1. B2AsN [P-4m2, no. 115], at 8 GPa: r2SCAN+D4 (remark: doubtful: the gap is so narrow that the bands may be crossed or inverted) calculated band gap 0.07 eV
2. PoCl [C2/m, no. 12]: DFT-LDA (remark: doubtful: it relaxed to a cell whose proportions differ from the given one's by over 8%) formation energy from the elements -0.54 eV per atom
3. NaLiSnF6 [P312, no. 149]: DFT (PBEsol) lowest ω_opt(Γ) (< 0 if imaginary) 102.4 cm^-1, mean clamped-ion dielectric constant 2.155, zero-frequency electronic refractive index (directional average) 1.468, birefringence (n_e − n_o) 0.005
4. TiGeSi2O8 [Immm, no. 71]: DFT (PBEsol) mean atomic volume 8.9 A^3/atom
5. RhNiIn2 [Fm-3m, no. 225]: mBEEF mean atomic volume 15.8 A^3/atom
6. 1T-TaSe2 [P-3m1], -0.8% uniaxial strain along [11-20]: HSE06+D3(BJ) density of states within about 0.2 eV of the Fermi energy 0.366 states/eV per atom, average band velocity magnitude at E_F 7.269 10⁵ m/s, strain-induced change in total energy 0.693 meV/atom, uniaxial stress σ (positive in tension) -1.343 GPa
7. 2H-stannic sulfide [P-3m1, no. 164], -3% equibiaxial strain in (0001): r2SCAN+D3(BJ) out-of-plane strain ε_⊥ for the (0001) orientation 2.100 %
8. In2Al2As3Bi [R3m, no. 160]: r2SCAN meta-GGA formation energy from the elements -0.33 eV per atom